Calculations on a Ba2ZnN2(001)/PbS(100) heterostructure with r2SCAN+rVV10 with HSE06 band edges yield a valence band discontinuity ΔEv (positive if higher in the film) of -0.65 eV.
With r2SCAN+rVV10 with HSE06 band edges, we obtain for a ThCu2P2(0001)/tetragonal BaTiO3(100) heterostructure a valence band discontinuity ΔEv (positive if higher in the film) of 2.76 eV and a conduction band discontinuity ΔEc (positive if higher in the film) of -0.17 eV.